Computed values

| compound | space group | functional | result |
|---|---|---|---|
| MgAl2B6 | R-3m, No. 166 | PET-OMAD-S (machine-learned potential) | Hill shear modulus 123.0 GPa; Hill-averaged Young's modulus 294.0 GPa; Γ-point frequency of the computational cell's topmost phonon branch 916.3 cm⁻¹; energy of mixing ΔE_mix (reference states: AlB2 and MgB2, both in space group P6/mmm) -27.66 meV/atom; Poisson's ratio (Hill) 0.195 |
| SrPbHf2O6 | Imm2, No. 44 | PET-OMAD-S (machine-learned potential) | Hill shear modulus 77.49 GPa; Hill-averaged Young's modulus 200.4 GPa; Poisson's ratio (Hill) 0.293; polycrystalline longitudinal elastic wave velocity vl 5.376 km/s; vt (polycrystal) 2.909 km/s; θD from the mean sound velocity 405.3 K |
| Ga2S2Se | I41md | PBEsol | Hill shear modulus 19.54 GPa; Hill-averaged Young's modulus 47.82 GPa; C11 68.80 GPa; C12 12.77 GPa; C13 12.26 GPa; C33 49.94 GPa |
| CaAl2SnO6 | R3, No. 146 | PBEsol | Hill shear modulus 95.89 GPa; Hill-averaged Young's modulus 241.6 GPa; C11 350.3 GPa; C12 143.2 GPa; C13 77.42 GPa |